DFT results

According to DFT (PBEsol), orthorhombic PdAg2O2 in Immm (-2% biaxial strain in the (010) plane) (remark: without LO-TO splitting) has a highest optical phonon frequency at Γ of 490 cm-1.
According to EAM (force field), PtPd2Cu6 in C2/m (remark: without LO-TO splitting) has a highest optical phonon frequency at Γ of 243 cm-1.